Crystal; Symmetry; System; Functional; Remark; Substitutional energy [eV]
Au2CuIn2Sn; P-4m2; Al_In center (4-fold site), substitution level 1/8; r2SCAN; -; -0.28
GeHf2O8Sn; Pm; Cl_O center (site 5 of 8), substitution level 1/16; r2SCAN; doubtful; 4.52
Al5AsPSb3; R3m; Ge_Al center (next to 3 P and 1 Sb), substitution level 1/20; PBEsol; -; 1.30
Al10Cu2Pt3; I4/mmm; Zn_Cu center, substitution level 1/4; LDA; doubtful: it includes the strain energy of another functional's geometry; 0.48
pyrite-type GeN2; Pa-3; C substituting for N, 1 in 16; PBEsol; -; 1.57
awaruite (FeNi3); -; Hf_Fe center, substitution level 1/8; HSE06; doubtful: it includes the strain energy of another functional's geometry; -0.18
Cu2HgSnTe4; I-42m; Mn_Cu center, substitution level 1/8; r2SCAN; -; -0.57
silver bismuth telluride (AgBiTe2); R-3m; I_Te center, substitution level 1/14; N12; -; 0.09
CrNi5; P-62m; Pd_Ni center (next to 3 Cr and 9 Ni), substitution level 1/30; SevenNet-l3i5 (machine-learned potential); -; 0.47
Al3Ga2NiSc3; P31m; Hg_Ga center, substitution level 1/6; AM05; doubtful: it includes the strain energy of another functional's geometry; 0.72
Mg2Pd3Sc3; P6_3/mcm; Lu_Sc center, substitution level 1/12; MACE-MPA-0 (machine-learned potential); -; -0.14
As2Be; C2/c; Sb_As center (site 2 of 5), substitution level 1/16; HSE06; doubtful: it includes the strain energy of another functional's geometry; 0.52
Cu2Rb2Te4Ti; C222; Mn_Cu center (site 2 of 2), substitution level 1/8; HSE06; doubtful: it includes the strain energy of another functional's geometry; -0.04
Ba2Rh3IrSn4; P-4m2; Sb substituting for Sn (site 2 of 3), 1 in 16; mBEEF; doubtful: it includes the strain energy of another functional's geometry; -0.30
MnSe6Ti2; C2/m; vanadium incorporated on the Ti sublattice, substitution level 1/6; r2SCAN+rVV10; -; 1.35
cobalt(II) telluride (CoTe); P4/nmm; Ga_Co center, substitution level 1/16; PET-OMat-S (machine-learned potential); doubtful: it includes the strain energy of another functional's geometry; 0.56